- WTiSi4 (space group P4/nmm): PET-OMat-S (machine-learned potential) arithmetic mean of the Voigt and Reuss shear moduli 109.7 GPa, aggregate Young's modulus Y (VRH) 269.3 GPa, elastic tensor component C11 239.3 GPa, elastic tensor component C12 161.8 GPa, elastic tensor component C13 87.49 GPa, elastic tensor component C33 329.7 GPa
- PoCl (space group C2/m): DD-PBE0+SOC calculated band gap Eg 0.9 eV
- Li2BaCaAs2 (space group P-3m1): optB88-vdW hole effective mass mh* harmonically averaged over directions 0.190 mₑ, arithmetic mean of the Voigt and Reuss shear moduli 33.70 GPa, aggregate Young's modulus Y (VRH) 80.30 GPa, elastic tensor component C11 96.75 GPa, elastic tensor component C12 18.54 GPa
- FePtNi10 (space group C2/m), -2.4% uniaxial strain along [010]: SevenNet-0 (machine-learned potential) strain-induced change in total energy 2.024 meV atom⁻¹, σ_uniaxial (tensile > 0) -2.266 GPa
- Hf2CrMn2Fe (space group C2/m): r2SCAN+rVV10 (remark: doubtful) magnetization M 0.7 μ_B/atom
- Cs3RbO4 (space group C2): GAM (remark: doubtful: it includes the strain energy of another functional's geometry) enthalpy of mixing ΔH_mix from the Cmce end members CsO and RbO 4.667 meV atom⁻¹
- In2AlP2As (space group I-4m2), at 2 GPa: SCAN calculated band gap Eg 1.4 eV
- Li2TlAsO4 (space group I-42m): SevenNet-0 (machine-learned potential) arithmetic mean of the Voigt and Reuss shear moduli 10.19 GPa, aggregate Young's modulus Y (VRH) 28.37 GPa, elastic tensor component C11 65.70 GPa, elastic tensor component C12 49.65 GPa, elastic tensor component C13 28.86 GPa, elastic tensor component C33 56.42 GPa
- Ir4Cu3 (space group R3): HSE06 K0 262 GPa
- CsO2Cl (space group C2/c): GAM hole effective mass mh* harmonically averaged over directions 3.397 mₑ
- Pt2S2SeTe (space group Pm): r2SCAN+D3(BJ) ΔEf -0.4 eV per atom
- CsRbZn2I6 (space group Cm): r²SCAN ΔEf -1.3 eV per atom
- Fr2CdH4 (space group I4/mmm), +3.6% shear strain between [001] and [110]: r²SCAN (remark: doubtful: two programs disagree under PBEsol) frequency of the lowest Γ-point optical mode (negative values denote imaginary frequencies) -139.3 cm^-1
- Zr3Co6AlIn2 (space group Immm): r²SCAN near-Fermi-level density of states (DOS, window half-width ≈ 0.4 eV) 0.632 states/eV per atom, spin polarization ratio near the Fermi energy 7.18 %, frequency of the highest optical mode at Γ in the computed cell 305.5 cm^-1, largest single-site spin moment (m_max) 0.869 μB, enthalpy of mixing ΔH_mix from the Fm-3m end members ZrCo2Al and ZrCo2In 2.502 meV atom⁻¹
- PtCl3I (space group C2/m), -2.4% biaxial strain in the (001) plane: rVV10 longest Cl bond length in the first coordination shell 2.460 angstrom, strain along the (001) plane normal 2.701 %
- MgCdZnSe3 (space group R3m): PBEsol θD^el 216.2 K
- InAlB2Sb3P (space group Pmm2): PET-MAD-S 1.6 (machine-learned potential) K0 71 GPa
- Lu2C3N6 (space group R32), +2.25% biaxial strain in the (10-10) plane: AM05 calculated smallest valence-to-conduction band gap at the same k-point 3.414 eV
- Sr2Cu (space group I4/mmm): LDA ΔEf 0.0 eV per atom
- Ir2CuZn (space group P4mm): r2SCAN+rVV10 (remark: without LO-TO splitting) ω_max(Γ) 232 cm^-1
- Zn2PCl2 (space group C2/m): PBEsol calculated band gap Eg 2.2 eV
- AgInSe2O8 (space group C2/m): PBEsol K0 37 GPa
- HfZrSnSe6 (space group P312), -1% biaxial strain in the (0001) plane: PET-OMat-S+D3(BJ) (machine-learned potential) frequency of the lowest Γ-point optical mode (negative values denote imaginary frequencies) 42.26 cm^-1
- PNO2F6 (space group C2/m): LDA ΔEf -2.1 eV per atom
- Sr2TeBr2 (space group R-3m), +2.25% uniaxial strain along [0001]: r2SCAN+D3(BJ) frequency of the lowest Γ-point optical mode (negative values denote imaginary frequencies) 53.29 cm^-1
- Li2RuBr6 (space group R-3): PBEsol+SOC largest single-site spin moment (m_max) 1.295 μB, maximum absolute site-resolved orbital moment m_orb 0.246 μB
- stannite Ag2CdGeSe4: mBJ calculated band gap Eg 0.9 eV
- HfNb2Mo3 (space group Cmmm), on the lattice of TaNb2Mo3: HSEsol near-Fermi-level density of states (DOS, window half-width ≈ 0.2 eV) 0.679 states/eV per atom
- Rb2PbSe2O8 (space group R-3m): rVV10 (remark: doubtful: it includes the strain energy of another functional's geometry) ΔEf -1.3 eV per atom
- Ta2AlC MAX phase (space group P63/mmc), -1.2% biaxial strain in the (10-10) plane: r2SCAN+SOC calculated band gap Eg 0.0 eV; vs expt.: unstrained Ta2AlC (211 MAX phase, P63/mmc): band gap 0 eV (a metal, no gap)
- Ag6CuNiIn4 (space group Cm): HSE06 ΔEf 0.0 eV per atom
- Zn2ZrTiO6 (space group R3): r2SCAN+rVV10 hole effective mass mh* harmonically averaged over directions 2.651 mₑ